Simulation summary

Formula & Space group & System & Theory & Electron effective mass [electron masses] \\
\hline
InAsS3 & Pnma & carriers: electrons & HSE06 with spin-orbit coupling where it matters, over all directions & 0.43 \\
LiAgGaAlO$_4$ & Pc & - & r²SCAN+rVV10, without spin-orbit coupling, over all directions & 0.40 \\
Li$_2$CdGeO$_4$ & Pmn2$_1$ & - & r²SCAN & 0.38 \\
calcium hafnium nitride Ca$_4$HfN$_4$ & P$\bar{1}$ & - & r²SCAN, without spin-orbit coupling, over all directions & 0.45 \\
Sr$_2$MgH$_4$F$_2$ & I4/mmm & - & r²SCAN, without spin-orbit coupling, over all directions & 0.51 \\
InO(NO$_3$) & P2/c & - & HSE06 with spin-orbit coupling where it matters & 0.54 \\
Be$_3$Sn$_2$P$_4$Se & I$\bar{4}$m2 & - & HSE06 with spin-orbit coupling where it matters, over all directions & 0.50 \\
ZnBPO & R3m & - & HSE06 with spin-orbit coupling where it matters, over all directions & 0.29 \\
Ba$_3$GeO$_4$ & Pmn2$_1$ & - & r²SCAN & 1.30 \\
Sr$_6$YAl(BO$_3$)$_6$ & R$\bar{3}$ & carriers: electrons & HSE06 with spin-orbit coupling where it matters & 0.52 \\
Cd2Sn2Sb3As & C2 & - & HSE06 with spin-orbit coupling where it matters, over all directions & 0.03 \\
Ge$_2$SeS & P2$_1$/m & - & HSE06 with spin-orbit coupling where it matters, over all directions & 0.48 \\
Al(SeO$_4$)F & C2/c & - & r²SCAN & 0.58 \\
BeGaAsTe & Pmn2$_1$ & - & HSE06 with spin-orbit coupling where it matters, over all directions & 0.28 \\
Sr3AgHBrF3 & Imm2 & - & r²SCAN, without spin-orbit coupling, over all directions & 0.75 \\
Li2ZnTe2 & Fdd2 & carriers: both & HSE06 with spin-orbit coupling where it matters, over all directions & 0.46 \\
zinc tin oxide ZnSnO$_2$ & Pmn2$_1$ & - & HSE06 with spin-orbit coupling where it matters, over all directions & 0.60 \\
CuTeBr & P4$_1$22 & carriers: electrons & HSE06 without spin-orbit coupling, over all directions & 0.49 \\